* HfWSi (hafnium tungsten silicide) [F-43m, #216]: r2SCAN V/N 19.6 Å^3/atom
* Rb2NaTlCl4 (rubidium sodium thallium chloride) [R-3m, #166]: r2SCAN+rVV10 V/N 27.0 Å^3/atom
* CoAlO3 (cobalt aluminum oxide) [R-3, #148]: r2SCAN V/N 8.5 Å^3/atom
* Y2InTe6 [I4/mmm]: vdW-DF-cx V/N 30.7 Å^3/atom